SCAN predicts that Zr2TiMgC [No. 123] (lattice fixed to that of MgScZr2C) has a density of states within about 0.2 eV of the Fermi level of 0.566 states/eV per atom.